{"formula": "Y2ScN3 (0 1 0)", "sg": "Immm", "case": "9.5 Å film", "xc": "HSE", "mean NN distance [Å]": 2.278, "geometric slab thickness excluding atomic radii [Å]": 7.134, "shortest nearest-neighbor distance [Å]": 2.176}
{"formula": "BaPtZn3", "sg": "Cmc21", "xc": "PET-OMAD-S (machine-learned potential)", "mean atomic volume [A^3/atom]": 21.0}
{"formula": "FrCdCl3", "sg": "Pm-3m", "case": "Zn substituting for Cd, 1 in 8", "xc": "AM05+U", "calculated largest eigenvalue gap in the neighborhood of the Fermi level [eV]": 1.625, "calculated energy gap between occupied and unoccupied states [eV]": 1.625}
{"formula": "Y8Sb3Te4S", "sg": "R-3m", "xc": "r²SCAN", "lattice parameter a [Å]": 8.618, "length of lattice vector c [Å]": 21.34}